{"compound": "ZrMoO4", "space_group": "I41/amd", "system": "(110) surface, 3.5 Å film", "method": "HSE06", "total magnetic moment per atom [μB per atom]": 0.33}
{"compound": "Cs₄RuO₄", "space_group": "I4/m", "system": "(001) face, 11.8 Å thick layer", "method": "BEEF-vdW", "remark": "not the ground state", "total magnetic moment per atom [μB per atom]": 0.22}
{"compound": "PdNi₃", "space_group": "P4/mmm", "system": "(110) face, 7.3 Å thick layer", "method": "mBEEF", "total magnetic moment per atom [μB per atom]": 0.68}
{"compound": "FeCo₄Al₅", "space_group": "P4/mmm", "method": "PBEsol+SOC", "total magnetic moment per atom [μB per atom]": 0.03}
{"compound": "Ba6Ru2N6O", "space_group": "R-3", "method": "HISS", "total magnetic moment per atom [μB per atom]": 0.27}
{"compound": "NpPd₃", "space_group": "P6₃/mmc", "method": "optPBE-vdW", "total magnetic moment per atom [μB per atom]": 0.84}
{"compound": "FeCoZn", "system": "(110)-oriented slab, thickness of about 10 Å, with substitution of the outermost Co by Rh", "method": "HSE06", "total magnetic moment per atom [μB per atom]": 1.44}
{"compound": "NaCuF3", "space_group": "Pnma", "method": "TASK", "total magnetic moment per atom [μB per atom]": 0.20}